{"formula": "Cs4Re6S13", "sg": "#15", "xc": "r²SCAN+rVV10 shifted to the HSE06 gap", "long-wavelength limit of the optical refractive index n∞": 2.67, "high-frequency dielectric constant": 7.12, "refractive index at 589 nm": 2.96, "Δn (long-wavelength limit)": 0.081, "refractive-index anisotropy at 589 nm": 0.151, "absorption threshold for vertical transitions at α = 1 μm⁻¹ [eV]": 2.35}
{"formula": "F6NaRb2Tl", "sg": "#225", "xc": "r²SCAN shifted to the HSE06 gap", "long-wavelength limit of the optical refractive index n∞": 1.49, "high-frequency dielectric constant": 2.22, "refractive index at 589 nm": 1.50, "Abbe coefficient": 61, "absorption threshold for vertical transitions at α = 1 μm⁻¹ [eV]": 6.32, "calculated optical absorption onset relative to Eg [eV]": 0.63}
{"formula": "CsS3U", "sg": "#194", "xc": "r²SCAN+rVV10 shifted to the HSE06 gap", "long-wavelength limit of the optical refractive index n∞": 2.30, "high-frequency dielectric constant": 5.31, "refractive index at 589 nm": 2.60, "Δn (long-wavelength limit)": 0.448, "refractive-index anisotropy at 589 nm": 0.757, "absorption threshold for vertical transitions at α = 1 μm⁻¹ [eV]": 1.80}
{"formula": "CdUO4", "sg": "Cmmm", "xc": "r²SCAN shifted to the HSE06 gap", "long-wavelength limit of the optical refractive index n∞": 2.11, "high-frequency dielectric constant": 4.47, "refractive index at 589 nm": 2.18, "Δn (long-wavelength limit)": 0.264, "refractive-index anisotropy at 589 nm": 0.299, "Abbe coefficient": 24}
{"formula": "CuBS2", "sg": "I-42d", "xc": "r²SCAN shifted to the HSE06 gap", "long-wavelength limit of the optical refractive index n∞": 2.68, "high-frequency dielectric constant": 7.17, "refractive index at 589 nm": 2.82, "Δn (long-wavelength limit)": 0.035, "refractive-index anisotropy at 589 nm": 0.038, "Abbe coefficient": 15}
{"formula": "cubic perovskite cesium tin chloride", "xc": "r²SCAN shifted to the HSE06 gap + SOC", "long-wavelength limit of the optical refractive index n∞": 2.27, "high-frequency dielectric constant": 5.17, "refractive index at 589 nm": 2.39, "absorption threshold for vertical transitions at α = 1 μm⁻¹ [eV]": 0.94, "calculated optical absorption onset relative to Eg [eV]": 0.15, "absorption threshold for vertical transitions at α = 10 μm⁻¹ [eV]": 2.20}
{"formula": "yttrium chromate(VI)", "sg": "#70", "xc": "r²SCAN shifted to the HSE06 gap", "long-wavelength limit of the optical refractive index n∞": 2.12, "high-frequency dielectric constant": 4.47, "refractive index at 589 nm": 2.21, "Δn (long-wavelength limit)": 0.106, "refractive-index anisotropy at 589 nm": 0.115, "Abbe coefficient": 15}
{"formula": "MnO6PSb", "sg": "#60", "xc": "r²SCAN+U shifted to the HSE06 gap", "long-wavelength limit of the optical refractive index n∞": 1.86, "high-frequency dielectric constant": 3.47, "refractive index at 589 nm": 1.89, "Δn (long-wavelength limit)": 0.010, "refractive-index anisotropy at 589 nm": 0.011, "Abbe coefficient": 41}